DFT results

CNNb2Ti2 (space group P3m1) by PET-OMAD-S (machine-learned potential) -> bulk modulus 169 GPa
Pb3Ti2 (space group Fdd2) by PET-OMat-S (machine-learned potential) -> bulk modulus 64 GPa
LaOs2Cd2C (space group P4/mmm) by HSE06 -> bulk modulus 158 GPa
K2Se2Zn (space group Ibam) by r2SCAN -> bulk modulus 24 GPa
C7H4Br2Se (space group P2_1/m) by r2SCAN+D3(BJ) -> bulk modulus 12 GPa
CMn2Si2Zr2 (space group I4/mmm) by r2SCAN (remark: doubtful) -> bulk modulus 134 GPa
AgAuPd2Sn4 (space group P-3m1) by HSE06 -> bulk modulus 89 GPa
Ba2IrNiO6 (space group Fm-3m) by CHGNet 0.3.0 (machine-learned potential) -> bulk modulus 128 GPa
Y3Cu4Ge4 (space group Immm) by PBEsol -> bulk modulus 110 GPa
Ag2Au4Cd3 (space group C2/m) by PBEsol -> bulk modulus 117 GPa
Ni3Sc2 (space group Cmce) by SevenNet-0 (machine-learned potential) -> bulk modulus 111 GPa
GaMgRu (space group Cmcm) by PET-OMat-S (machine-learned potential) -> bulk modulus 69 GPa
Ag5Al3 (space group P3m1) by PBEsol -> bulk modulus 108 GPa
TiC (space group P-6m2) by PET-MAD-S 1.6 (machine-learned potential) (remark: doubtful: the cell is unstable against strain in DFT) -> bulk modulus 208 GPa; vs observed: TiC (rock-salt, Fm-3m): bulk modulus 242.2 GPa
CGaHfNb (space group P-6m2) by PBEsol -> bulk modulus 174 GPa
RbZnP (space group P-6m2) by HSE06 -> bulk modulus 38 GPa
Pb3ZnTe4 (space group R-3m) by GFN1-xTB (tight binding) -> bulk modulus 78 GPa
ordered ZnS0.25Se0.5Te0.25 (space group Pmm2) by PBEsol -> bulk modulus 63 GPa
W3Ag2Ni (space group P4/mmm) by r2SCAN -> bulk modulus 223 GPa
ZnSbSe2I (space group C2/m) by SevenNet-0 (machine-learned potential) (remark: doubtful: it relaxed to a cell whose proportions differ from the given one's by over 8%) -> bulk modulus 12 GPa
FeCo5 (space group Cmmm) by PBEsol -> bulk modulus 235 GPa
Ag3Cu4Rh (space group I4/mmm) by MACE-MPA-0 (machine-learned potential) -> bulk modulus 116 GPa
WTiSiC3 (space group P3m1) by PET-OMat-S (machine-learned potential) -> bulk modulus 191 GPa
BCuTi (space group R3m) by PET-OMat-S (machine-learned potential) -> bulk modulus 148 GPa